Calculated properties

crystal	space group	case	method	result
tetragonal As₂BaFeMn	I4̄m2	(100) surface, 7.9 Å thick film	HSE	E_vac − EF 3.71 eV
Hg2ZnS3	Cmc21	(010) surface, 3.5 Å film	optB88-vdW	electron affinity (EA) 4.41 eV